a-InGaZnO<sub>4</sub> obtained at a quenching rate of 3 K ps⁻¹, H atom (neighbours In at 1.78 Å (which has 4 O), Ga at 1.88 Å (4 O); nearest O at 2.27 and 2.56 Å) at interstitial H (charge -1; as H on metal; nearest metals In at 1.8 Å, Ga at 1.9 Å, Ga at 2.5 Å, Ga at 2.8 Å and In at 3.8 Å) by r²SCAN (remark: such values missed their lab check, which had only other elements; a learned potential made the glass; usually not the lowest form at this charge; includes a lasting rearrangement of the glass) → ²H quadrupole coupling constant C_Q 0.059 MHz, EFG asymmetry parameter η 0.31